DFT results

According to r2SCAN+U, CaLaMnFeO6 (No. 7) has a valence band edge splitting ΔEv between spin channels of 0.60 eV and a conduction band edge splitting ΔEc between spin channels of 0.02 eV.
According to r2SCAN, Li3NpV2Se6 (P-1) has a valence band edge splitting ΔEv between spin channels of 0.75 eV and a conduction band edge splitting ΔEc between spin channels of 0.99 eV.